First-principles data

At the DFT-PBEsol level, the band of the antisymmetric C-H stretch of CH2 bonded to C and N (3 modes per cell) at the reacting site after the step Si-H* + Hf(NEt2)4 → Si-Hf(NEt2)3* + HNEt2 on H-saturated Si(100)-2×1 (two H per dimer, one on each Si) (slab model with a cell area of 1.2 nm²) (remark: not checked against measurements; the product may have lower forms) shows an infrared band strength per cell for out-of-plane polarisation of 19 km/mol.

According to DFT-PBEsol, the band of the O-H stretch of hydrogen-bonded OH bonded to Si (one mode per cell) at the reacting site after the step O-HfBr3* + H2S → O-HfBr2(SH)* + HBr (earlier: HfBr4 binds at O-H and loses Br as HBr) on low-cristobalite SiO2(101) (single-silanol coverage: 4.9 nm⁻²) (slab model with a cell area of 1.6 nm²) (remark: not checked against measurements; the product may have lower forms; rough, from few k-points) has an I_IR per cell (in-plane, x + y) of 1500 km/mol.